DFT results

Formula  Case  Method  Remark  C_Q (e²qQ/h) of ¹¹⁵In [MHz]  Asymmetry parameter of the nuclear quadrupole interaction
melt-quenched amorphous InGaZnO4 (quench rate 270 K/ps)  In atom (bonded to 6 O at 2.08 to 2.40 Å), melt-quench model no. 8, without defects  r2SCAN meta-GGA  such values missed their lab check, which had only other elements; a learned potential made the glass  164  0.54